DFT results

Substitutional boron in cubic diamond (carbon) was studied in r2SCAN with HSE06 band edges, where its unpaired electrons (charge 0) equals 1 and its unpaired electrons (charge -1) equals 0.00.
bismuth nickel manganese oxide in C2/c, #15 was studied in r2SCAN+U, where its formation energy equals -1.50 eV per atom.